{"formula": "XeF2 adsorbed on OH-terminated amorphous InGaZnO4 (6.9 OH nm⁻²)", "case": "coverage 0.86 per nm², intact", "xc": "rev-vdW-DF2//r2SCAN+rVV10", "remark": "not checked against measurements; one small patch, and a learned potential made the glass; the surface is metastable, as it has a lower form; at best metastable, as a reacted form is lower in r2SCAN+rVV10", "adsorption energy (negative if bound) [eV]": -0.66}
{"formula": "Ba-doped tetragonal (P42/nmc) HfO2 with Ba on 3.12% of cation sites and compensating vacancies on 1.56% of O sites", "case": "clamped to the polar phase's (111) plane at 0% biaxial strain, in its own lowest orientation, one quasi-random Hf31BaO63 cell", "xc": "r2SCAN", "remark": "not checked against measurements; the tetragonal cell is distorted, and is tetragonal only on average", "average ion-clamped dielectric constant ε∞": 4.73}